| crystal | space group | case | theory | result |
|---|---|---|---|---|
| MoW2N6 | No. 155 | - | DFT-r2SCAN | ρ 10.64 g/cm³; E_hull (compound itself excluded from the hull) 84 meV per atom; cohesive energy 5.97 eV per atom |
| IrTeO6 | No. 148 | (11-23) facet | DFT-r2SCAN | specific surface energy 0.77 J m-2 |
| BeCd4O5 | No. 4 | - | DFT-r2SCAN | cell volume per atom 12.9 A^3/atom |
| SbTe3 | C2 | - | r²SCAN+rVV10 | theoretical minimum direct band gap 0.37 eV |
| InFeO3 | No. 160 | - | r²SCAN+U | energy gain ΔE of the spin-spiral (SS) state vs. the lowest collinear state 12.9 meV per magnetic atom; spin-spiral rotation angle per unit length 358 ° per nm; spin-spiral period 10 Å; spin-spiral turn angle between the closest neighbors that turn, measured from collinear alignment 61 degrees |
| CrSI | No. 59 | (001) facet | r²SCAN+rVV10 | specific surface energy 0.13 J m-2 |
| Zr(CO3)2 | P-1 | - | r²SCAN+rVV10 | ρ 3.16 g/cm³; E_hull (compound itself excluded from the hull) 38 meV per atom; cohesive energy 6.43 eV per atom |
| MgCoAlGeO6 | R-3 | - | DFT-r2SCAN | modulus of rigidity (G) 134 GPa; tensile modulus 337 GPa |